| Crystal | Space group | Theory | Result |
|---|---|---|---|
| intermetallic AcMg2Au | Cmcm, no. 63 | r²SCAN | electronic DOS at the Fermi energy 0.60 per eV per atom |
| intermetallic Sc2MgPd3 | P-3m1, no. 164 | r²SCAN | average interband ε₂ between 800 and 2500 nm 21 |
| intermetallic Y2ZnGa2 | P4/mbm, no. 127 | r²SCAN | cell volume per atom 21.5 Å³ per atom |
| Ca5Cu2Ir2O12 | P1 | r²SCAN | hole effective mass along a direction 13° from [111] 1.4 m_e; hole mass mh at 23° off the b-axis 3.8 m_e; hole effective mass along a direction 7° from [10−1] 12 m_e |